Calculated properties

Q: What does r²SCAN ΔSCF on r²SCAN+rVV10 geometries give for an S atom (bonded to H and C, and to Ga of the surface) of intact adsorbed EtSH on pristine GaAs(110) (coverage 0.74 per nm²) (remark: not checked against measurements)?
A: The core-level S 2p3/2 binding-energy shift (relative to S bonded to H and C in gaseous EtSH) is -0.62 eV, the initial-state part of the S 2p3/2 shift (relative to S bonded to H and C in gaseous EtSH) is 1.94 eV and the final-state (screening) part of the S 2p3/2 shift (relative to S bonded to H and C in gaseous EtSH) is -2.56 eV.

Q: What does r2SCAN give for a substitutional fluorine impurity (F_O) in amorphous In-Ga-Zn-O of composition In:Ga:Zn = 3:2:1 (charge +1, as a fluoride ion, with F bonded to Ga at 2.11 Å, Ga at 2.14 Å, In at 2.49 Å) (remark: a learned potential made the glass)?
A: The highest harmonic wavenumber of the defect's atoms, with the host held is 300 cm-1 and the Bader charge of that F is -0.81 e.

Q: What does PBEsol on HSE06 geometries give for the O self-interstitial (O_i) in α-Al2O3 (charge +2, spin 1, about C1 symmetry, nucleus: Al with 6 O at 1.77 to 1.94 Å, 1.87 Å from the atom with the most spin) (remark: a lower, rearranged state exists; the ground state is unsure)?
A: The net spin on the atom (in its Voronoi cell) is 0.004 electrons.

Task: estimate the optB88-vdW//rev-vdW-DF2 result for the reaction Al(CH3)Br* → Al(CH3)* + Br* on Al/Sc-terminated Al3Sc(111) (remark: this method puts whole depositions too far uphill).
Answer: reaction energy (each species adsorbed separately) -0.03 eV

Task: estimate the HSE06 ΔSCF on r²SCAN geometries result for a complex of C substituting for O and Ge substituting for Ga (C_O–Ge_Ga) in monoclinic Ga2O3 (charge -1, on the O site with 4 Ga at 1.87 to 2.07 Å and the Ga site with 4 O at 1.84 to 1.87 Å, atom: C with 1 Ge at 1.82 Å and 3 Ga at 1.95 to 1.98 Å, part of the defect) (remark: such values missed their lab check).
Answer: core-level C 1s binding-energy shift (relative to interstitial C at charge +4) -11.64 eV

Q: What does r²SCAN with half a core hole give for an O atom (neighbours Ga at 1.97 Å (which has 4 O), Zn at 2.03 Å (5 O), In at 2.09 Å (5 O), In at 2.33 Å (4 O); 2.39 Å from the defect) at an O vacancy (charge 0; the missing O was bonded to 1 In, 2 Ga and 1 Zn; nearest metals In at 1.6 Å, Zn at 2.0 Å, Ga at 2.3 Å, Ga at 2.5 Å and Ga at 2.8 Å) in amorphous InGaZnO4 (remark: such values missed their lab check; a learned potential made the glass)?
A: The shift of the onset of the O K-edge absorption (relative to the same atom without the defect) is 0.09 eV and the shift of the centroid of the O K-edge absorption (relative to the same atom without the defect) is 0.49 eV.

Q: What does CCSD(T) with measured sublimation enthalpies give for the reaction RhCl(PF3)2(g) → Rh(s) + 2 PF3(g) + 1/2 Cl2(g)?
A: The reaction enthalpy at 298 K is 0.67 eV.

Q: What does ωB97M-V//ωB97X-D3(BJ) give for gaseous Zr(OMe)⁺ (cation of: methoxozirconium)?
A: The ground-state spin multiplicity is 3.

Q: What does r²SCAN+rVV10 give for AlN (wurtzite), In content 33.3% of cation sites ((0001) film at -3% biaxial strain, one quasi-random Al32In16N48 cell, uniform polarization reversal through the layered hexagonal structure) (remark: not checked against measurements)?
A: The switching barrier is 691.9 meV per formula unit, the energy of the reversed state relative to the start, with the dopants left in place is -0.2 meV per formula unit and the spontaneous polarization (half the charge switched along c) is 140.0 μC/cm².

Task: estimate the binary-encounter-Bethe (BEB) theory on Hartree-Fock orbitals with an ωB97M-V threshold result for gaseous Re(OH)3 (name: trihydroxorhenium) (remark: not checked against measurements; Hartree-Fock's electronic state may differ from DFT's).
Answer: electron-impact ionization rate coefficient (Maxwellian electrons, kT = 2 eV) 3.7e-16 m³/s, electron-impact ionization rate coefficient (Maxwellian electrons, kT = 3 eV) 2.4e-15 m³/s, electron-impact ionization rate coefficient (Maxwellian electrons, kT = 5 eV) 1.3e-14 m³/s and electron-impact ionization rate coefficient (Maxwellian electrons, kT = 10 eV) 6.6e-14 m³/s

Q: What does r2SCAN give for one excess Ba atom in hydrogenated a-SiN at 20 at.% H (charge 0, mean over cells) (remark: the glass is a bond-switching model)?
A: The Bader charge of Ba (at the transition state of migration) is 1.52 e, the net spin moment (at the transition state of migration) is 0 μB, the distance from Ba to its nearest atom (at the transition state of migration) is 2.32 Å and the strain energy of the glass (at the transition state of migration) is 7.50 eV.

Q: What does r2SCAN give for interstitial H at the coincidence interface of Si-terminated CoSi2(111) with N-terminated wurtzite AlN(000-1) (one solute atom per 1.10 nm², matched at 9:13 surface cells, rotated by 13.9°, AlN strained by 0.7% and 0.7%) (remark: not checked against measurements; an idealized interface, with no sites tried inside the AlN)?
A: The segregation energy from an interstitial site in bulk CoSi2 (negative if bound) (most stable site) is -1.24 eV.

Task: estimate the B2GP-PLYP-D3(BJ)//ωB97X-D3(BJ) result for gaseous IrFCl2⁺ (doublet, cation of: dichlorofluoroiridium) (remark: a ground state's spin is unsure).
Answer: electronic energy of the quartet relative to the doublet 0.07 eV

Q: What does optB88-vdW//rev-vdW-DF2 give for the Cu(C2H4)/Cu(111) adsorption system (remark: the same calculation in rev-vdW-DF2 missed its lab check)?
A: The formation energy (against Cu(s), CH4(g) and H2(g)) is 2.09 eV.

Task: estimate the HSE06 result for Au substituting for Si (Au_Si) in alpha-quartz SiO2 (net spin 0 μB at charge -1 and 1 μB at charge -2) (remark: a lower electronic state was found; one vibration describes it poorly; such values missed their lab check).
Answer: Huang Rhys factor (charge -1, from the geometry of charge -2) 88, effective phonon energy (charge -1, along the -1/-2 configuration coordinate) 19 meV, Huang Rhys factor (charge -2, from the geometry of charge -1) 100, effective phonon energy (charge -2, along the -1/-2 configuration coordinate) 18 meV and emission width at 0 K (hole capture at charge -2) 0.50 eV

Q: What does rev-vdW-DF2 give for the elementary step CCC* + * → C2* + C* on Ir(211) (remark: this method missed its lab check; the barrier may be too low, as DFT didn't follow the whole path)?
A: The activation barrier from the adsorbed reactant is 1.30 eV.

Task: estimate the r²SCAN+rVV10 on r²SCAN geometries result for interstitially incorporated Ru in amorphous Al2SiO5 (charge -1, Fermi level at mid-gap, mean over cells' lowest sites) (remark: not checked against measurements; a learned potential made the glass).
Answer: solution energy (against bulk Ru) 4.81 eV and solution energy (against a free Ru atom) -1.86 eV

Q: What does transition-state theory on rev-vdW-DF2//r²SCAN+rVV10 give for the reaction O-H* + HfCp(OMe)3 → O-Hf(C5H5)(OMe)2* + MeOH (HfCp(OMe)3 = (cyclopentadienyl)trimethoxohafnium) on amorphous Ta2O5 surface with an OH density of 4.7 nm⁻² (1.27 nm² cell, gas at 10 Pa) (remark: this method missed its lab check on sticking probabilities; one patch of a glass that a learned potential made; the slab has a lower form; with estimated vibrations)?
A: The log10 of the reverse rate constant in s⁻¹ (250 °C) is 10.1 and the log10 of the reaction probability per collision (250 °C) is 0.0.

Q: What does HSE06 at r²SCAN's lattice give for a complex of C substituting for O and Nb substituting for Hf (C_O–Nb_Hf) in monoclinic HfO2 (P2_1/c) (charge +3, at a 3-fold site of O, C1 symmetry) (remark: the structure may be metastable in r2SCAN)?
A: The mean distance from C to 2 O neighbours (for the defect's C) is 1.471 Å.

Task: estimate the transition-state theory on ωB97M-V//r²SCAN+rVV10 result for the reaction O-H* + HfCl4 → O-HfCl3* + HCl (first ligand exchange) on hydroxylated bixbyite In2O3(111), with 3.4 bridging OH per nm² (1.78 nm² cell) (remark: r2SCAN+rVV10 missed its lab check on barriers; the products lie above the transition state; the saddle may be that of another motion).
Answer: log10 of the rate constant of crossing the barrier in s⁻¹ (from the adsorbed state, 100 °C) -5.1, log10 of the rate constant of crossing the barrier in s⁻¹ (from the adsorbed state, 200 °C) -1.1, log10 of the rate constant of crossing the barrier in s⁻¹ (from the adsorbed state, 300 °C) 1.5 and log10 of the rate constant of crossing the barrier in s⁻¹ (from the adsorbed state, 400 °C) 3.3

Q: What does HSE06 ΔSCF on r²SCAN+rVV10 geometries give for a surface Zr atom (bonded to 7 O, and to Cl of the adsorbate; 1.4 Å below the adsorbate-free surface's top heavy atom) beside the adsorbed product of the step HfCl3* → HfCl2* + Cl* (earlier: HfCl4 dissociates at its bond to Cl) on ZrO2(-111) (monoclinic, clean surface) (coverage 0.75 per nm²) (remark: its lab check passed, but had no case like this; its calibration, in a metal, may not carry over; the product may have lower forms; less sure for a transition metal in a compound)?
A: The core-level Zr 3d5/2 binding energy (from the vacuum level of the adsorbate-free surface, calibrated to one measured line) is 186.75 eV.

Q: What does r²SCAN on r²SCAN+rVV10 geometries give for an S atom (bonded to 2 C, and to Mo of the surface) of intact adsorbed thiophene on Mo(110) surface with a 1/2 ML (2×1) oxygen overlayer in threefold sites (coverage 0.89 per nm²)?
A: The Bader charge of S (ground state) is 0.16 e, the Bader charge of S (with the core hole, counting its charge) is -0.06 e and the adsorbate's gain of Bader electrons with the core hole (which overstates the charge transfer) is 0.51.

Task: estimate the B2GP-PLYP-D3(BJ)//ωB97X-D3(BJ) result for electron-impact ion-pair formation from gas-phase MoF3Cl giving MoF3⁺ and Cl⁻ (remark: not checked against measurements).
Answer: thermochemical threshold energy at 0 K 9.29 eV

Task: estimate the PBEsol on rescaled r²SCAN geometries result for a freestanding (112) thin film (t = 1.09 nm) of NbP (I4_1md) (10 atomic layers, unlike faces with the top one Nb-terminated, 300 K, current along [1-10]) (remark: not checked against measurements; functionals differ widely on its moments).
Answer: ballistic conductance per width (Fermi level shifted by -0.2 eV) 3.49 G₀/nm, ballistic conductance per width (Fermi level shifted by -0.1 eV) 3.42 G₀/nm, ballistic conductance per width (Fermi level shifted by +0.1 eV) 3.61 G₀/nm and ballistic conductance per width (Fermi level shifted by +0.2 eV) 3.78 G₀/nm

Q: What does RPBE + dilute-defect thermodynamics give for IrSi (Pnma) (0.2 at.% excess Si) (remark: the same calculation in r2SCAN missed its lab check on diffusion in compounds; the perfect crystal would probably distort at 0 K; a lower path may exist; the crystal distorts easily, so it may depend on the cell; may not be converged with the cell's size)?
A: The effective activation energy at 300 °C of diffusion by the Si interstitial, formation plus migration (along a) is 2.47 eV.

Task: estimate the HSE06 on r²SCAN+rVV10 geometries result for 3L-MoSe2 in the AbA-BcB-CbC configuration (sites lettered from the bottom, anions in capitals) (remark: not checked against measurements).
Answer: calculated band gap 1.62 eV

Q: What does PBEsol give for In- and Ta-codoped o-Hf0.5Zr0.5O2 (Pca2₁), In at 12.5% and Ta at 12.5% of the cation sublattice (stress-free, one quasi-random Hf12Zr12In4Ta4O64 cell) (remark: not checked against measurements)?
A: The Hill bulk modulus is 193 GPa and the Hill shear modulus is 100 GPa.

Q: What does r²SCAN-D4//ωB97X-D3(BJ) give for the gas-phase ion-pair formation e⁻ + SiH2(OSiMe3) → SiH(OSiMe3)⁺ + H⁻ + e⁻ (remark: not checked against measurements)?
A: The thermochemical threshold energy at 0 K is 9.68 eV.

Task: estimate the RPBE//rev-vdW-DF2 result for the reaction RhH(PF3)4* + H* → Rh(PF3)4* + H2* on Al/Rh-terminated RhAl(110) (remark: the barrier may be too low, as DFT didn't follow the whole path).
Answer: activation barrier from the separately adsorbed reactants 0.86 eV

Task: estimate the HSE06 (partly with r²SCAN force constants) + T-matrix and Boltzmann transport result for Mn on Al's site in wurtzite AlN (P63mc) (charge +2, 2 unpaired electrons, no free-carrier scattering, averaged over directions) (remark: the same calculation in r2SCAN missed its lab check on dopants that give free carriers; the defect's scattering is probably a little low; leaves out scattering by the defect's spin or reorientation).
Answer: threshold defect concentration (lowering the lattice thermal conductivity at 300 K by 10%) 9.9e+18 cm⁻³ and threshold defect concentration (lowering the lattice thermal conductivity at 300 K by 50%) 1.4e+20 cm⁻³

Q: What does r²SCAN+rVV10 give for the reaction O-H* + RuCpEt(CO)2 → O-RuEt(CO)2* + CpH (RuCpEt(CO)2 = dicarbonyl(cyclopentadienyl)(ethyl)ruthenium) on TiN(111) ending in a complete oxygen layer at the would-be nitrogen sites, with every third O atom bonded to H (0.93 nm² cell) (remark: this method missed its lab check on barriers; from a constrained structure, not a true saddle)?
A: The activation barrier (from the adsorbed state) is 1.58 eV and the transition-state energy (relative to the separated reactants) is 0.61 eV.

Q: What does r²SCAN ΔSCF give for a Ga atom (with a share of the trapped electrons; neighbours O at 1.82, 1.88 and 1.91 Å; nearest metal Ga at 2.63 Å; 1.57 Å from the defect) at an O vacancy (charge 0; the missing O was bonded to 1 In and 2 Ga; nearest metals Ga at 1.6 Å, Ga at 1.7 Å, In at 2.0 Å, Ga at 3.0 Å and Ga at 3.3 Å) in amorphous phase of In-Ga-Zn-O with 1:4:1 cation stoichiometry (remark: not checked against measurements; a learned potential made the glass)?
A: The core-level Ga 2p binding-energy shift (relative to its element's mean in the defect-free film) is -0.12 eV.